Computed values

Task: estimate the PBEsol result for the (010) surface of Na2ZnGeO4 [C2221] (7.7 Å film).
Answer: surface energy 1.1 J/m²